DFT results

| Crystal | System | Method | Remark | Result |
|---|---|---|---|---|
| a-Ga<sub>2</sub>O<sub>3</sub> | one Kr atom | r²SCAN+rVV10 | not checked against measurements; a learned potential made the glass | solution energy at the lowest site (from the free gas, negative if bound, median over 5 cells) 1.20 eV; solution energy at the lowest site with zero-point energy (from the free gas, negative if bound, median over 5 cells) 1.23 eV |
| a-InGaZnO<sub>4</sub> | one Ne atom | r²SCAN+rVV10 | not checked against measurements; a learned potential made the glass | solution energy at the lowest site (from the free gas, negative if bound, median over 5 cells) 0.47 eV; solution energy at the lowest site with zero-point energy (from the free gas, negative if bound, median over 5 cells) 0.50 eV |
| amorphous Y2O3 | one N2 molecule | r²SCAN+rVV10 | not checked against measurements; a learned potential made the glass; in some cells counted from a lower form of the glass | solution energy at the lowest site (from the free gas, negative if bound, median over 5 cells) 0.27 eV; solution energy at the lowest site with zero-point energy (from the free gas, negative if bound, median over 5 cells) 0.34 eV |
| borosilicate glass with an atomic ratio B:Si = 4:15 (modeled as Si<sub>30</sub>B<sub>8</sub>O<sub>72</sub>) | one N2 molecule | r²SCAN+rVV10 | not checked against measurements; the glass is a bond-switching model | solution energy at the lowest site (from the free gas, negative if bound, median over 5 cells) -0.32 eV; solution energy at the lowest site with zero-point energy (from the free gas, negative if bound, median over 5 cells) -0.29 eV |
| a-LaAlO<sub>3</sub> | one Kr atom | rev-vdW-DF2 on r²SCAN+rVV10 geometries | not checked against measurements; a learned potential made the glass; in some cells the energy may include a settling of the glass, or counted from a lower form of the glass | solution energy at the lowest site (from the free gas, negative if bound, median over 5 cells) 1.18 eV |
| OSG network (SiCOH) of composition Si<sub>22</sub>C<sub>22</sub>O<sub>33</sub>H<sub>66</sub> with as many CH3 groups as silicon atoms | one NO molecule | r²SCAN on r²SCAN+rVV10 geometries | not checked against measurements; the glass is a bond-switching model; the search can miss sites where the gas takes an electron or reacts | solution energy at the lowest site (from the free gas, negative if bound, median over 5 cells) -0.08 eV |